Calculated properties

According to DFT (PBEsol), monoclinic Ti2CuAl in P21/m, monoclinic (+2.4% strain applied along the [100] axis) has an average volume per atom of 15.1 Å³/atom.

According to r2SCAN meta-GGA, tetragonal NbW2Al in P4/mmm, tetragonal (P4/mmm atomic arrangement with 67% mixed pairs) has an average volume per atom of 16.1 Å³/atom.

At the AM05 level, γ′-tetracobalt nitride (+2.25% equibiaxial strain in (001), other strain components zero) shows a net magnetic moment μ of 1.26 μ_B/atom.

According to DFT (PBEsol), delta-titanium nitride (remark: without LO-TO splitting) has a highest Γ-point phonon frequency of 535 cm⁻¹.

At the HISS level, monoclinic InPd4BiSb2 in Cc, monoclinic shows a theoretical electronic band gap of 0.00 eV.

At the r2SCAN meta-GGA level, orthorhombic La2TiGeO7 in Cmc21, orthorhombic shows an average volume per atom of 12.4 Å³/atom.

At the MACE-MPA-0 (machine-learned potential) level, orthorhombic Ag2Cu7 in Immm, orthorhombic shows a ΔHf of 0.05 eV atom⁻¹.

At the DFT (PBEsol) level, tetragonal beryllium sulfide (BeS) in P42/mnm, tetragonal shows an average volume per atom of 14.9 Å³/atom.

At the r2SCAN meta-GGA level, monoclinic ordered Mg0.25Cd0.75Te in Pc, monoclinic shows a ΔHf of -0.69 eV atom⁻¹.

At the HSE06 hybrid DFT level, rhombohedral ordered AlP0.2As0.8 in R-3m, rhombohedral (+3.6% strain applied along the [0001] axis) shows a theoretical electronic band gap of 0.00 eV.

At the DFT (PBEsol) level, orthorhombic SrTaNO2 in Pmc21, orthorhombic (under uniaxial strain of +2% in the [010] direction, other dimensions fixed) shows an electron effective mass m* of 0.56 m_e.

At the PBEsol+DMFT level, Ti2VSSe5 in P3m1 shows a largest paramagnetic-state d-shell local moment at long times of 0.960 μB, a largest unscreened (instantaneous) d-shell local moment of 2.021 μB and a quasiparticle mass enhancement of 1.812.